According to transition-state theory with Eckart tunneling on PW6B95-D3(BJ)//ωB97X-D3(BJ), the gas-phase addition reaction of WO2Cl2 with H2 giving W(OH)2Cl2 (remark: not checked against measurements; needs a change of spin, so may be far slower; may be far slower at low pressure; a path in another spin may be far faster; strong spin-orbit coupling is left out) has a decadic logarithm of the infinite-pressure rate coefficient in cm³ s⁻¹ molecule⁻¹ for the singlet route at 100 °C of -44.6, a decadic logarithm of the infinite-pressure rate coefficient in cm³ s⁻¹ molecule⁻¹ for the singlet route at 200 °C of -38.7, a decadic logarithm of the infinite-pressure rate coefficient in cm³ s⁻¹ molecule⁻¹ for the singlet route at 300 °C of -34.4 and a decadic logarithm of the infinite-pressure rate coefficient in cm³ s⁻¹ molecule⁻¹ for the singlet route at 400 °C of -31.2.

According to transition-state theory with Eckart tunneling on PBE0-D3(BJ)//ωB97X-D3(BJ), the gas-phase reaction SiCl(CH3)3 + Si(CH3)(OSiH3)3 → Si(CH3)4 + SiCl(OSiH3)3 (second reactant: a molecular model of a methyl; surface modeled: a low-k organosilicate) (remark: not checked against measurements; another of the model's groups binds in the highest saddle, which may lie too low) has a log10 of the bimolecular rate constant in cm³/(molecule·s) at 100 °C (high-pressure limit) of -46.4, a log10 of the bimolecular rate constant in cm³/(molecule·s) at 200 °C (high-pressure limit) of -40.0, a log10 of the bimolecular rate constant in cm³/(molecule·s) at 300 °C (high-pressure limit) of -35.8 and a log10 of the bimolecular rate constant in cm³/(molecule·s) at 400 °C (high-pressure limit) of -32.8.

According to transition-state theory with Eckart tunneling on PBE0-D3(BJ)//ωB97X-D3(BJ), the vapor-phase conversion of MoOF4 and AlH3 into MoH(O)F3 and AlH2F by exchange of ligands (remark: not checked against measurements; in ωB97M-V at 300 °C it's limited by collisions, so only an upper bound; overstated, as the saddle lies below the reactants; the pair may be trapped as a complex) has a log10 of the bimolecular rate constant in cm³/(molecule·s) at 100 °C (high-pressure limit) of -9.4, a log10 of the bimolecular rate constant in cm³/(molecule·s) at 200 °C (high-pressure limit) of -9.3, a log10 of the bimolecular rate constant in cm³/(molecule·s) at 300 °C (high-pressure limit) of -9.3 and a log10 of the bimolecular rate constant in cm³/(molecule·s) at 400 °C (high-pressure limit) of -9.2.

At the transition-state theory with Eckart tunneling on PW6B95-D3(BJ)//ωB97X-D3(BJ) level, the gas-phase addition Nb((CH3)3CN)(N(CH3)2)3 + H2 → NbH((CH3)3CNH)(N(CH3)2)3 (remark: not checked against measurements; may be far slower at low pressure) shows a log10 of the bimolecular rate constant in cm³/(molecule·s) at 100 °C (high-pressure limit) of -29.9, a log10 of the bimolecular rate constant in cm³/(molecule·s) at 200 °C (high-pressure limit) of -26.2, a log10 of the bimolecular rate constant in cm³/(molecule·s) at 300 °C (high-pressure limit) of -23.7 and a log10 of the bimolecular rate constant in cm³/(molecule·s) at 400 °C (high-pressure limit) of -21.9.

According to transition-state theory with Eckart tunneling on PBE0-D3(BJ)//ωB97X-D3(BJ), the gas-phase reaction Hf(CH3)2Cp2 + SiH(OSiH3)3 → Hf(Si(OSiH3)3)(CH3)Cp2 + CH4 (second reactant: a molecular model of a hydride; surface modeled: silica) (remark: not checked against measurements) has a log10 of the bimolecular rate constant in cm³/(molecule·s) at 100 °C (high-pressure limit) of -30.3, a log10 of the bimolecular rate constant in cm³/(molecule·s) at 200 °C (high-pressure limit) of -27.6, a log10 of the bimolecular rate constant in cm³/(molecule·s) at 300 °C (high-pressure limit) of -25.8 and a log10 of the bimolecular rate constant in cm³/(molecule·s) at 400 °C (high-pressure limit) of -24.5.

At the transition-state theory with Eckart tunneling on ωB97M-V//ωB97X-D3(BJ) level, the gas-phase ligand metathesis Ir(acac)(CO)2 + BCl3 → IrCl(CO)2 + BCl2OC(CH3)(CHC(CH3)(O)) (acac: acetylacetonate) (remark: not checked against measurements; overstated, as the saddle lies below the reactants) shows a log10 of the bimolecular rate constant in cm³/(molecule·s) at 100 °C (high-pressure limit) of -14.2, a log10 of the bimolecular rate constant in cm³/(molecule·s) at 200 °C (high-pressure limit) of -14.4, a log10 of the bimolecular rate constant in cm³/(molecule·s) at 300 °C (high-pressure limit) of -14.5 and a log10 of the bimolecular rate constant in cm³/(molecule·s) at 400 °C (high-pressure limit) of -14.6.

According to transition-state theory with Eckart tunneling on ωB97M-V//ωB97X-D3(BJ), the gas-phase reaction CH3CH2SH + cyclo[OSiH2OSiH2OSiH2] → CH3CH2SSiH2OSiH2OSiH2OH (second reactant: a molecular model of a siloxane ring of three Si; surface modeled: silica) (remark: not checked against measurements) has a log10 of the bimolecular rate constant in cm³/(molecule·s) at 100 °C (high-pressure limit) of -33.8, a log10 of the bimolecular rate constant in cm³/(molecule·s) at 200 °C (high-pressure limit) of -29.8, a log10 of the bimolecular rate constant in cm³/(molecule·s) at 300 °C (high-pressure limit) of -27.2 and a log10 of the bimolecular rate constant in cm³/(molecule·s) at 400 °C (high-pressure limit) of -25.3.

At the transition-state theory with Eckart tunneling on PW6B95-D3(BJ)//ωB97X-D3(BJ) level, the gas-phase protolysis NbBr5 + HI → NbBr4I + HBr (remark: the same calculation in ωB97M-V missed its lab check on rates) shows a log10 of the bimolecular rate constant in cm³/(molecule·s) at 100 °C (high-pressure limit) of -15.7, a log10 of the bimolecular rate constant in cm³/(molecule·s) at 200 °C (high-pressure limit) of -15.2, a log10 of the bimolecular rate constant in cm³/(molecule·s) at 300 °C (high-pressure limit) of -14.9 and a log10 of the bimolecular rate constant in cm³/(molecule·s) at 400 °C (high-pressure limit) of -14.6.

At the transition-state theory with Eckart tunneling on PBE0-D3(BJ)//ωB97X-D3(BJ) level, the gas-phase reaction CH3C(O)OH + Si(OCH3)(OSiH3)3 → CH3OH + Si(OSiH3)3(OC(O)(CH3)) (second reactant: a molecular model of a methoxy group; surface modeled: silica) (remark: not checked against measurements) shows a log10 of the bimolecular rate constant in cm³/(molecule·s) at 100 °C (high-pressure limit) of -21.3, a log10 of the bimolecular rate constant in cm³/(molecule·s) at 200 °C (high-pressure limit) of -20.4, a log10 of the bimolecular rate constant in cm³/(molecule·s) at 300 °C (high-pressure limit) of -19.9 and a log10 of the bimolecular rate constant in cm³/(molecule·s) at 400 °C (high-pressure limit) of -19.4.

At the transition-state theory with Eckart tunneling on ωB97M-V//ωB97X-D3(BJ) level, the gas-phase reaction SiCl3(CH2CH2CH3) + SiF(OSiH3)3 → SiFCl2(CH2CH2CH3) + SiCl(OSiH3)3 (second reactant: a molecular model of a fluoride; surface modeled: silica) (remark: not checked against measurements) shows a log10 of the bimolecular rate constant in cm³/(molecule·s) at 100 °C (high-pressure limit) of -39.3, a log10 of the bimolecular rate constant in cm³/(molecule·s) at 200 °C (high-pressure limit) of -34.5, a log10 of the bimolecular rate constant in cm³/(molecule·s) at 300 °C (high-pressure limit) of -31.4 and a log10 of the bimolecular rate constant in cm³/(molecule·s) at 400 °C (high-pressure limit) of -29.1.

According to transition-state theory with Eckart tunneling on PW6B95-D3(BJ)//ωB97X-D3(BJ), SiH2Cl2 + SiCl3 → SiH2Cl + SiCl4 (abstraction, gas phase) has a log10 of the bimolecular rate constant in cm³/(molecule·s) at 100 °C (high-pressure limit) of -22.6, a log10 of the bimolecular rate constant in cm³/(molecule·s) at 200 °C (high-pressure limit) of -20.7, a log10 of the bimolecular rate constant in cm³/(molecule·s) at 300 °C (high-pressure limit) of -19.4 and a log10 of the bimolecular rate constant in cm³/(molecule·s) at 400 °C (high-pressure limit) of -18.5.

At the transition-state theory with Eckart tunneling on ωB97M-V//ωB97X-D3(BJ) level, the gas-phase reaction Hf(CH3O)3Cp + Si(NH2)4 → Hf(NHSi(NH2)3)(CH3O)3 + CpH (second reactant: a molecular model of an amino group; surface modeled: silicon nitride) (remark: not checked against measurements; another of the model's groups binds in the highest saddle, which may lie too low) shows a log10 of the bimolecular rate constant in cm³/(molecule·s) at 100 °C (high-pressure limit) of -24.0, a log10 of the bimolecular rate constant in cm³/(molecule·s) at 200 °C (high-pressure limit) of -22.4, a log10 of the bimolecular rate constant in cm³/(molecule·s) at 300 °C (high-pressure limit) of -21.3 and a log10 of the bimolecular rate constant in cm³/(molecule·s) at 400 °C (high-pressure limit) of -20.5.

According to transition-state theory with Eckart tunneling on ωB97M-V//ωB97X-D3(BJ), the gas-phase ligand exchange MoO2F2 + SiH2Cl2 → MoH(O)2F + SiHCl2F (remark: not checked against measurements) has a log10 of the bimolecular rate constant in cm³/(molecule·s) at 100 °C (high-pressure limit) of -24.7, a log10 of the bimolecular rate constant in cm³/(molecule·s) at 200 °C (high-pressure limit) of -22.6, a log10 of the bimolecular rate constant in cm³/(molecule·s) at 300 °C (high-pressure limit) of -21.3 and a log10 of the bimolecular rate constant in cm³/(molecule·s) at 400 °C (high-pressure limit) of -20.3.

At the transition-state theory with Eckart tunneling on ωB97M-V//ωB97X-D3(BJ) level, the gas-phase abstraction Co(tmeda)Cl2 + H → Co(tmeda)Cl + HCl (tmeda: tetramethylethylenediamine) (remark: not checked against measurements; in ωB97M-V at 300 °C it's limited by collisions, so only an upper bound; overstated, as the saddle lies below the reactants) shows a log10 of the bimolecular rate constant in cm³/(molecule·s) at 100 °C (high-pressure limit) of -8.7, a log10 of the bimolecular rate constant in cm³/(molecule·s) at 200 °C (high-pressure limit) of -8.6, a log10 of the bimolecular rate constant in cm³/(molecule·s) at 300 °C (high-pressure limit) of -8.6 and a log10 of the bimolecular rate constant in cm³/(molecule·s) at 400 °C (high-pressure limit) of -8.6.

According to transition-state theory with Eckart tunneling on PW6B95-D3(BJ)//ωB97X-D3(BJ), the gas-phase protolysis WH2Cp2 + N2H4 → WH2(NH2NH)Cp + CpH (remark: the same calculation in ωB97M-V missed its lab check on rates) has a log10 of the bimolecular rate constant in cm³/(molecule·s) at 100 °C (high-pressure limit) of -36.7, a log10 of the bimolecular rate constant in cm³/(molecule·s) at 200 °C (high-pressure limit) of -32.0, a log10 of the bimolecular rate constant in cm³/(molecule·s) at 300 °C (high-pressure limit) of -28.9 and a log10 of the bimolecular rate constant in cm³/(molecule·s) at 400 °C (high-pressure limit) of -26.7.

According to transition-state theory with Eckart tunneling on ωB97M-V//ωB97X-D3(BJ), the gas-phase reaction Mo(MeCp)(CO)(NO) + B(OH)(OSiH3)2 → MoH(OB(OSiH3)2)(MeCp)(CO)(NO) (second reactant: a molecular model of boron's hydroxyl; surface modeled: silica) (remark: not checked against measurements) has a log10 of the bimolecular rate constant in cm³/(molecule·s) at 100 °C (high-pressure limit) of -15.6, a log10 of the bimolecular rate constant in cm³/(molecule·s) at 200 °C (high-pressure limit) of -15.8, a log10 of the bimolecular rate constant in cm³/(molecule·s) at 300 °C (high-pressure limit) of -15.8 and a log10 of the bimolecular rate constant in cm³/(molecule·s) at 400 °C (high-pressure limit) of -15.9.

At the transition-state theory with Eckart tunneling on PBE0-D3(BJ)//ωB97X-D3(BJ) level, the gas-phase reaction Al(CH3CH(CH3)O)(CH3)2 + cyclo[OSiH2OSiH2OSiH2] → Al(OSiH2OSiH2OSiH2CH3)(CH3CH(CH3)O)(CH3) (second reactant: a molecular model of a siloxane ring of three Si; surface modeled: silica) (remark: not checked against measurements) shows a log10 of the bimolecular rate constant in cm³/(molecule·s) at 100 °C (high-pressure limit) of -20.0, a log10 of the bimolecular rate constant in cm³/(molecule·s) at 200 °C (high-pressure limit) of -19.3, a log10 of the bimolecular rate constant in cm³/(molecule·s) at 300 °C (high-pressure limit) of -18.8 and a log10 of the bimolecular rate constant in cm³/(molecule·s) at 400 °C (high-pressure limit) of -18.4.

At the transition-state theory with Eckart tunneling on PW6B95-D3(BJ)//ωB97X-D3(BJ) level, the gas-phase reaction SiCl3(CH2CH2CH3) + cyclo[CH2SiH2CH2SiH2] → SiCl2(CH2CH2CH3)(CH2SiH2CH2SiH2Cl) (second reactant: a molecular model of a carbosilane ring of two Si; surface modeled: a low-k organosilicate) (remark: not checked against measurements) shows a log10 of the bimolecular rate constant in cm³/(molecule·s) at 100 °C (high-pressure limit) of -38.9, a log10 of the bimolecular rate constant in cm³/(molecule·s) at 200 °C (high-pressure limit) of -34.1, a log10 of the bimolecular rate constant in cm³/(molecule·s) at 300 °C (high-pressure limit) of -30.9 and a log10 of the bimolecular rate constant in cm³/(molecule·s) at 400 °C (high-pressure limit) of -28.6.

According to transition-state theory with Eckart tunneling on PBE0-D3(BJ)//ωB97X-D3(BJ), the protonolysis reaction TiCl4 + HN(CH3)2 → Ti(N(CH3)2)Cl3 + HCl in the gas phase (remark: the same calculation in ωB97M-V missed its lab check on rates) has a log10 of the bimolecular rate constant in cm³/(molecule·s) at 100 °C (high-pressure limit) of -19.3, a log10 of the bimolecular rate constant in cm³/(molecule·s) at 200 °C (high-pressure limit) of -18.2, a log10 of the bimolecular rate constant in cm³/(molecule·s) at 300 °C (high-pressure limit) of -17.4 and a log10 of the bimolecular rate constant in cm³/(molecule·s) at 400 °C (high-pressure limit) of -16.9.

According to transition-state theory with Eckart tunneling on PW6B95-D3(BJ)//ωB97X-D3(BJ), the gas-phase reaction Hf(CH3O)(MeCp)2(CH3) + SiH3NHSiH3 → Hf(N(SiH3)2)(MeCp)2(CH3) + CH3OH (second reactant: a molecular model of an imide bridge; surface modeled: silicon nitride) (remark: not checked against measurements) has a log10 of the bimolecular rate constant in cm³/(molecule·s) at 100 °C (high-pressure limit) of -24.9, a log10 of the bimolecular rate constant in cm³/(molecule·s) at 200 °C (high-pressure limit) of -23.4, a log10 of the bimolecular rate constant in cm³/(molecule·s) at 300 °C (high-pressure limit) of -22.3 and a log10 of the bimolecular rate constant in cm³/(molecule·s) at 400 °C (high-pressure limit) of -21.5.

According to transition-state theory with Eckart tunneling on r2SCAN-D4//ωB97X-D3(BJ), the gas-phase reaction MoOF4 + Si(OH)2(OSiH3)2 → Mo(OSi(OH)(OSiH3)2)(OH)F4 (second reactant: a molecular model of a geminal silanol; surface modeled: silica) (remark: not checked against measurements) has a log10 of the bimolecular rate constant in cm³/(molecule·s) at 100 °C (high-pressure limit) of -24.1, a log10 of the bimolecular rate constant in cm³/(molecule·s) at 200 °C (high-pressure limit) of -22.6, a log10 of the bimolecular rate constant in cm³/(molecule·s) at 300 °C (high-pressure limit) of -21.5 and a log10 of the bimolecular rate constant in cm³/(molecule·s) at 400 °C (high-pressure limit) of -20.7.

According to transition-state theory with Eckart tunneling on ωB97M-V//ωB97X-D3(BJ), the gas-phase protolysis RuCp2 + HCOOH → Ru(HCOO)Cp + CpH (remark: this method missed its lab check on rates) has a log10 of the bimolecular rate constant in cm³/(molecule·s) at 100 °C (high-pressure limit) of -40.6, a log10 of the bimolecular rate constant in cm³/(molecule·s) at 200 °C (high-pressure limit) of -34.8, a log10 of the bimolecular rate constant in cm³/(molecule·s) at 300 °C (high-pressure limit) of -31.1 and a log10 of the bimolecular rate constant in cm³/(molecule·s) at 400 °C (high-pressure limit) of -28.4.

According to transition-state theory with Eckart tunneling on PBE0-D3(BJ)//ωB97X-D3(BJ), the gas-phase reaction MoCl5 + Si(OH)2(OSiH3)2 → Mo(OSi(OH)(OSiH3)2)Cl4 + HCl (second reactant: a molecular model of a geminal silanol; surface modeled: silica) (remark: not checked against measurements) has a log10 of the bimolecular rate constant in cm³/(molecule·s) at 100 °C (high-pressure limit) of -16.1, a log10 of the bimolecular rate constant in cm³/(molecule·s) at 200 °C (high-pressure limit) of -16.3, a log10 of the bimolecular rate constant in cm³/(molecule·s) at 300 °C (high-pressure limit) of -16.4 and a log10 of the bimolecular rate constant in cm³/(molecule·s) at 400 °C (high-pressure limit) of -16.5.

At the transition-state theory with Eckart tunneling on PBE0-D3(BJ)//ωB97X-D3(BJ) level, the gas-phase formation of HfCl3I and HCl from HfCl4 and HI by protonolysis (remark: the same calculation in ωB97M-V missed its lab check on rates) shows a log10 of the bimolecular rate constant in cm³/(molecule·s) at 100 °C (high-pressure limit) of -16.4, a log10 of the bimolecular rate constant in cm³/(molecule·s) at 200 °C (high-pressure limit) of -15.6, a log10 of the bimolecular rate constant in cm³/(molecule·s) at 300 °C (high-pressure limit) of -15.0 and a log10 of the bimolecular rate constant in cm³/(molecule·s) at 400 °C (high-pressure limit) of -14.6.

According to transition-state theory with Eckart tunneling on PBE0-D3(BJ)//ωB97X-D3(BJ), SiF4 + SiH3 → SiF3 + SiH3F (abstraction, gas phase) has a log10 of the bimolecular rate constant in cm³/(molecule·s) at 100 °C (high-pressure limit) of -27.8, a log10 of the bimolecular rate constant in cm³/(molecule·s) at 200 °C (high-pressure limit) of -24.5, a log10 of the bimolecular rate constant in cm³/(molecule·s) at 300 °C (high-pressure limit) of -22.4 and a log10 of the bimolecular rate constant in cm³/(molecule·s) at 400 °C (high-pressure limit) of -20.8.

At the transition-state theory with Eckart tunneling on PW6B95-D3(BJ)//ωB97X-D3(BJ) level, the gas-phase reaction Ni(tmeda)Cl2 + Si2H6 → NiH(tmeda)Cl + SiH3SiH2Cl (tmeda: tetramethylethylenediamine) (remark: not checked against measurements) shows a log10 of the bimolecular rate constant in cm³/(molecule·s) at 100 °C (high-pressure limit) of -25.2, a log10 of the bimolecular rate constant in cm³/(molecule·s) at 200 °C (high-pressure limit) of -23.1, a log10 of the bimolecular rate constant in cm³/(molecule·s) at 300 °C (high-pressure limit) of -21.8 and a log10 of the bimolecular rate constant in cm³/(molecule·s) at 400 °C (high-pressure limit) of -20.8.

At the transition-state theory with Eckart tunneling on PBE0-D3(BJ)//ωB97X-D3(BJ) level, the gas-phase reaction Hf(CH3O)(MeCp)2(CH3) + SiH3NHSiH3 → Hf(N(SiH3)2)(CH3O)(MeCp)2 + CH4 (second reactant: a molecular model of an imide bridge; surface modeled: silicon nitride) (remark: not checked against measurements) shows a log10 of the bimolecular rate constant in cm³/(molecule·s) at 100 °C (high-pressure limit) of -28.9, a log10 of the bimolecular rate constant in cm³/(molecule·s) at 200 °C (high-pressure limit) of -26.6, a log10 of the bimolecular rate constant in cm³/(molecule·s) at 300 °C (high-pressure limit) of -25.1 and a log10 of the bimolecular rate constant in cm³/(molecule·s) at 400 °C (high-pressure limit) of -23.9.

At the transition-state theory with Eckart tunneling on r2SCAN-D4//ωB97X-D3(BJ) level, the gas-phase oxidative addition Ru(chd)(CO)2 + SiH2Cl2 → Ru(SiH2Cl)(chd)Cl(CO)2 (chd: 1,3-cyclohexadiene) (remark: the same calculation in ωB97M-V missed its lab check on rates; part of the path wasn't followed, so the barrier may be higher; overstated, as the saddle lies below the reactants; may be far slower at low pressure) shows a log10 of the bimolecular rate constant in cm³/(molecule·s) at 100 °C (high-pressure limit) of -14.8, a log10 of the bimolecular rate constant in cm³/(molecule·s) at 200 °C (high-pressure limit) of -15.1, a log10 of the bimolecular rate constant in cm³/(molecule·s) at 300 °C (high-pressure limit) of -15.2 and a log10 of the bimolecular rate constant in cm³/(molecule·s) at 400 °C (high-pressure limit) of -15.3.

At the transition-state theory with Eckart tunneling on r2SCAN-D4//ωB97X-D3(BJ) level, the gas-phase ligand exchange Cu(Me-amd) + Si2H6 → CuH + CH3NC(CH3)N(CH3)SiH2SiH3 (Me-amd: N,N'-dimethylacetamidinate) (remark: not checked against measurements; overstated, as the saddle lies below the reactants; the pair may be trapped as a complex) shows a log10 of the bimolecular rate constant in cm³/(molecule·s) at 100 °C (high-pressure limit) of -9.8, a log10 of the bimolecular rate constant in cm³/(molecule·s) at 200 °C (high-pressure limit) of -9.9, a log10 of the bimolecular rate constant in cm³/(molecule·s) at 300 °C (high-pressure limit) of -10.0 and a log10 of the bimolecular rate constant in cm³/(molecule·s) at 400 °C (high-pressure limit) of -10.1.

According to transition-state theory with Eckart tunneling on ωB97M-V//ωB97X-D3(BJ), the gas-phase reaction MoO2Cl2 + C6H5OH → MoO(OC6H5)(OH)Cl2 (second reactant: a molecular model of a phenolic hydroxyl; surface modeled: an oxidised carbon mask, or a resist) (remark: not checked against measurements) has a log10 of the bimolecular rate constant in cm³/(molecule·s) at 100 °C (high-pressure limit) of -25.6, a log10 of the bimolecular rate constant in cm³/(molecule·s) at 200 °C (high-pressure limit) of -23.6, a log10 of the bimolecular rate constant in cm³/(molecule·s) at 300 °C (high-pressure limit) of -22.3 and a log10 of the bimolecular rate constant in cm³/(molecule·s) at 400 °C (high-pressure limit) of -21.3.

According to transition-state theory with Eckart tunneling on r2SCAN-D4//ωB97X-D3(BJ), the gas-phase reaction Si(OCH3)3(CH2CH2CH3) + SiH3NHSiH3 → Si(OCH3)2(N(SiH3)2)(CH2CH2CH3) + CH3OH (second reactant: a molecular model of an imide bridge; surface modeled: silicon nitride) (remark: not checked against measurements) has a log10 of the bimolecular rate constant in cm³/(molecule·s) at 100 °C (high-pressure limit) of -34.8, a log10 of the bimolecular rate constant in cm³/(molecule·s) at 200 °C (high-pressure limit) of -31.1, a log10 of the bimolecular rate constant in cm³/(molecule·s) at 300 °C (high-pressure limit) of -28.6 and a log10 of the bimolecular rate constant in cm³/(molecule·s) at 400 °C (high-pressure limit) of -26.8.

At the transition-state theory with Eckart tunneling on ωB97M-V//ωB97X-D3(BJ) level, the gas-phase oxidative addition Pt(acac)2 + H2O → PtH(acac)2(OH) (acac: acetylacetonate) (remark: this method missed its lab check on rates; may be far slower at low pressure) shows a log10 of the bimolecular rate constant in cm³/(molecule·s) at 100 °C (high-pressure limit) of -40.9, a log10 of the bimolecular rate constant in cm³/(molecule·s) at 200 °C (high-pressure limit) of -35.0, a log10 of the bimolecular rate constant in cm³/(molecule·s) at 300 °C (high-pressure limit) of -31.1 and a log10 of the bimolecular rate constant in cm³/(molecule·s) at 400 °C (high-pressure limit) of -28.4.